Calculated properties

[HSE06 ΔSCF on r²SCAN+rVV10 geometries] hydroxylated monoclinic HfO2(-111) surface (2.3 terminal OH/nm², 2.3 bridging OH/nm²), surface O atom (bonded to H and Hf, and to B of the adsorbate; 0.2 Å above the adsorbate-free surface's top heavy atom) beside reacted B2H6 (rearranged), coverage 0.76 per nm² (remark: its lab check passed, but had no case like this; other products may be lower): EB(O 1s) (adsorbate-free surface E_vac = 0, calibrated to one experimental line) = 538.43 eV, EB(O 1s) − EB(substrate O 1s) = 3.24 eV
[PBEsol ΔSCF on r²SCAN+rVV10 geometries] low-cristobalite SiO2 (101) facet terminated by single silanols at 4.9/nm², surface O atom (bonded to H and Si, and to Mg of the adsorbate; 0.1 Å below the adsorbate-free surface's top heavy atom) beside the adsorbed product of the step Mg-O-H* + Hf(NMe2)4 → Mg-O-Hf(NMe2)3* + HNMe2 (earlier: MgCp2 binds at O-H and loses Cp as CpH, then H2O replaces the grafted group's Cp with OH, releasing CpH), coverage 0.61 per nm² (remark: its lab check passed, but had no case like this; the product may have lower forms): EB(O 1s) (adsorbate-free surface E_vac = 0, calibrated to one experimental line) = 539.46 eV, EB(O 1s) − EB(substrate O 1s) = 1.52 eV